Calculated properties

DFT (r2SCAN) gives tetragonal Sc₃ZrCu₂ (No. 123) (biaxial ε_∥ = +2.4%, (001) plane) a N(E) within ~0.2 eV of E_F of 0.852 states/eV per atom and a mean in-plane stress σ_∥ (positive = tensile) of 3.266 GPa. optB86b-vdW predicts that tetragonal MnPb₂ (No. 140) ([110], [001] shear strain component = +1.5%) has a N(E) within ~0.2 eV of E_F of 0.702 states/eV per atom and a largest local magnetic moment (spin contribution) of 3.583 μB. LDA (VWN) gives rhombohedral MgCd₃S₂Se₂ (No. 166) a N(E) within ~0.2 eV of E_F of 0.092 states/eV per atom. r2SCAN+rVV10 gives PdNiAs (P-62m) a N(E) within ~0.2 eV of E_F of 0.600 states/eV per atom. hybrid DFT (HSE06) gives tetragonal Ba₂CaScSb₂ (No. 115) a N(E) within ~0.2 eV of E_F of 0.997 states/eV per atom, a G_H of 12.77 GPa, a modulus of elasticity (Hill average) of 32.70 GPa, a single-crystal elastic constant C11 of 60.50 GPa, a single-crystal elastic constant C12 of 23.06 GPa and a single-crystal elastic constant C13 of 12.54 GPa. r2SCAN-L gives tetragonal Mo₂IrSi₃ (No. 123) a N(E) within ~0.2 eV of E_F of 0.629 states/eV per atom. r2SCAN+D3(BJ) gives tetragonal ordered LaIn₀.₅Ga₀.₅ (No. 123) a N(E) within ~0.2 eV of E_F of 0.501 states/eV per atom and an average electron speed at the Fermi level of 3.928 10⁵ m/s. DFT (LDA) gives cubic InAlO₃ (No. 221) (at the lattice parameters of LaAlO₃) a N(E) within ~0.2 eV of E_F of 0.350 states/eV per atom. r2SCAN+SOC gives tetragonal MgScHf₂N (No. 123) a N(E) within ~0.2 eV of E_F of 0.469 states/eV per atom. rVV10 gives trigonal Zr₃S₅Te (No. 156) a N(E) within ~0.2 eV of E_F of 0.244 states/eV per atom, a G_H of 21.55 GPa, a modulus of elasticity (Hill average) of 53.92 GPa, a single-crystal elastic constant C11 of 110.5 GPa, a single-crystal elastic constant C12 of 24.37 GPa and a single-crystal elastic constant C13 of 12.42 GPa. hybrid DFT (HSE06) predicts that monoclinic Nb₂Ta (No. 12) (+1.5% uniaxial deformation along [100], cell otherwise fixed) has a N(E) within ~0.2 eV of E_F of 1.216 states/eV per atom and an average electron speed at the Fermi level of 5.332 10⁵ m/s. r2SCAN+SOC predicts that monoclinic Ir₂Ag₅ (No. 12) has a N(E) within ~0.2 eV of E_F of 0.698 states/eV per atom. optB86b-vdW gives cubic V₈N (No. 225) a N(E) within ~0.2 eV of E_F of 1.563 states/eV per atom. DFT (r2SCAN) predicts that Mg4ZnGa (P4/mmm) (remark: doubtful) has a N(E) within ~0.2 eV of E_F of 0.294 states/eV per atom. r2SCAN+rVV10 predicts that Mg2AuAg (P4/mmm) has a N(E) within ~0.2 eV of E_F of 0.263 states/eV per atom and an average electron speed at the Fermi level of 12.49 10⁵ m/s. DFT-PBEsol predicts that orthorhombic YPt₂Au₃ (No. 44) has a N(E) within ~0.2 eV of E_F of 0.290 states/eV per atom, an intraband plasma frequency ω_p (isotropic average) of 3.463 eV and an orientation-averaged ρλ product of 22.69 10⁻¹⁶ Ω m². DFT-PBEsol gives orthorhombic Au₃Ag (No. 25) (under 3 GPa) a N(E) within ~0.2 eV of E_F of 0.332 states/eV per atom and an average electron speed at the Fermi level of 9.988 10⁵ m/s. OFR2 predicts that Zr2AuZn (Pmmm) has a N(E) within ~0.2 eV of E_F of 0.840 states/eV per atom and an average electron speed at the Fermi level of 4.555 10⁵ m/s. HSEsol predicts that Ti2MoAu (P4/mmm) has a N(E) within ~0.2 eV of E_F of 0.611 states/eV per atom and an average electron speed at the Fermi level of 4.044 10⁵ m/s. hybrid DFT (HSE06) predicts that Ti3GaC (Cmcm) (-1.6% uniaxial strain along [001]) has a N(E) within ~0.2 eV of E_F of 0.454 states/eV per atom, a strain energy of 3.709 meV/atom and a stress along the uniaxial loading direction (positive for tension) of -5.390 GPa. DFT (r2SCAN) predicts that tetragonal Ag₈Al (No. 139) has a N(E) within ~0.2 eV of E_F of 0.262 states/eV per atom. DFT (r2SCAN) gives tetragonal BaCu₂AsP (No. 107) (at the lattice parameters of BaRh₂AsP) a N(E) within ~0.2 eV of E_F of 0.517 states/eV per atom, an intraband plasma frequency ω_p (isotropic average) of 4.280 eV, a Drude plasma frequency for light polarized in the basal plane of 4.671 eV, a c-axis unscreened plasma energy of 3.364 eV, an orientation-averaged ρλ product of 15.07 10⁻¹⁶ Ω m² and an in-plane ρ_0 × λ (⊥ c) of 12.69 10⁻¹⁶ Ω m². r2SCAN+SOC gives rhombohedral Ba₂Zn₃ (No. 166) (at the lattice parameters of Ba₂Au₃) a N(E) within ~0.2 eV of E_F of 1.046 states/eV per atom. rev-vdW-DF2 predicts that trigonal BaScPd₂Ga₂ (No. 164) has a N(E) within ~0.2 eV of E_F of 0.776 states/eV per atom.